Calculated properties

We ran HSE06 hybrid DFT on Pu6PaO12 (R-3) and found that its computed bandgap energy is 0.12 eV.
When Ni2AgTe3 (P-3m1) is calculated with HSE06 hybrid DFT, the computed bandgap energy is 0.00 eV.
We ran HSE06 hybrid DFT on C12H16CuN4O4 (P21/c) and found that its computed bandgap energy is 3.99 eV.
We ran r2SCAN meta-GGA on LaYGe2 (Pmc21) and found that its computed bandgap energy is 0.00 eV.